Crystal; Symmetry; Theory; θD^el [K]
Lu3SeP2; Immm, No. 71; r²SCAN; 334.4
VGeW; I4mm; PBEsol; 376.5
RbCu3TeSe; P3m1, No. 156; PBEsol; 157.2
CdHgMg4S6 (cadmium mercury magnesium sulfide); P3m1, No. 156; PBEsol; 256.7
ordered SrMg0.5Zn0.5; P4mm, No. 99; PBEsol; 185.6
SnSi11 (tin silicide); P-4m2, No. 115; GFN1-xTB (tight binding); 465.7
K2Li2ThO4 (potassium lithium thorium oxide); C2/m, No. 12; HSE06; 308.6
ZnZr2N (zinc zirconium nitride); R3m, No. 160; PBEsol; 404.7
Ca-Y-Cu-Ga compound CaYCu2Ga4; Amm2, No. 38; PBEsol; 362.7
ordered ZnSn0.5Ge0.5N2; I-4, No. 82; HSE06; 528.9
CSi7; Pmm2, No. 25; r²SCAN; 721.1
SrLa2Te2F4; I4/mmm, No. 139; optPBE-vdW; 291.7
Sc-Ti-Pt-Ga compound ScTiPtGa; P4mm, No. 99; PBEsol; 337.5
Ba-Ni-Cd compound BaNi2Cd; R-3m, No. 166; PBEsol; 216.7
KIrS2 (potassium iridium sulfide); R-3m, No. 166; PBEsol; 323.2
ordered Cs0.5Rb0.5LaO2; P-6m2, No. 187; PBEsol; 287.0